## amorphous multicomponent oxide with In, Ga and Zn cations in a mole ratio of 2:3:1, O atom (bonded to 3 Ga; 3.63 Å from the defect) at an O vacancy holding one H (charge +1; as H on metal; the missing O was bonded to 1 In, 2 Ga and 1 Zn; nearest metals Ga at 2.0 Å, Ga at 2.2 Å, Zn at 2.2 Å, In at 2.6 Å and Ga at 2.9 Å)
r2SCAN results
remark: not checked against measurements; a learned potential made the glass; includes a lasting rearrangement of the glass; without the cell's charged background, about 0.2 eV higher per unit of positive charge; with the core hole its sign may differ
initial-state O 1s core-level binding energy shift relative to the O average in the defect-free film: 1.11 eV
initial-state chemical shift of the O 1s XPS binding energy from the same atom's defect-free value: 0.90 eV